[HSE06 on r2SCAN geometries] glassy InGaZnO4, O atom (bonded to 1 Ga and 3 Zn at 1.87 to 2.19 Å), defect-free, quenched sample 8 (remark: such values missed their lab check; a learned potential made the glass): ¹⁷O C_Q = 3.51 MHz